Calculated properties

According to PBE+D3, AsGaInSb [Pmm2] (+2.4% isotropic strain within the (100) plane) has a strain energy per atom of 10.78 meV/atom and a mean biaxial stress (tension positive) of 2.430 GPa. According to MACE-MPA-0 (machine-learned potential), Pb2SeTe [P4/mmm] has a mean atomic volume of 33 Å³ per atom. At the GFN1-xTB (tight binding) level, Co3NiSi8 [C2/m] shows a mean atomic volume of 14 Å³ per atom. At the PBE level, cubic perovskite CaHfO3 [Pm-3m] shows a calculated band-gap energy of 3.7 eV.